## fluorinated bixbyite Y2O3(111), 3.1 bridge-bonded F per nm², recoil ejection of O from the surface, kick along the outward normal to the O atom, which has 3 O-Y bonds to the surface and lies 0.55 Å below the highest atom, 1.94 nm² cell at 0 K, one trajectory after a recoil of 10.79 eV
r²SCAN molecular dynamics results
restoring force on O at 48.38 fs: 0.69 eV/Å
restoring force on O at 59.63 fs: 0.49 eV/Å
restoring force on O at 71.72 fs: 0.29 eV/Å

## initially bare Al(110), then modified (added O: 2.2 per nm²), recoil ejection of O from the surface, kick along the outward normal to the O atom, which has 3 O-Al bonds to the surface and is outermost, 0.90 nm² cell at 0 K, one trajectory after a recoil of 9.691 eV
r²SCAN molecular dynamics results
restoring force on O at 5.07 fs: 3.68 eV/Å
restoring force on O at 10.69 fs: 4.68 eV/Å
restoring force on O at 16.22 fs: 4.29 eV/Å
restoring force on O at 24.2 fs: 1.80 eV/Å
restoring force on O at 33.48 fs: 1.38 eV/Å
restoring force on O at 44.23 fs: 0.81 eV/Å